formula, system, method, remark, C_Q(¹¹⁵In) [MHz]
amorphous InGaZnO4 of low density (5.24 g/cm³), "In atom (bonded to 6 O at 2.07 to 2.24 Å), defect-free, quenched sample 1", r²SCAN with semicore states, "such values missed their lab check, which had only other elements; a learned potential made the glass", 198
amorphous indium gallium zinc oxide with an atomic ratio of In:Ga:Zn = 2:1:1, "In atom (bonded to 6 O at 2.09 to 2.53 Å), defect-free quenched configuration #2", HSE06 on r²SCAN geometries, "such values missed their lab check, which had only other elements; a learned potential made the glass", -237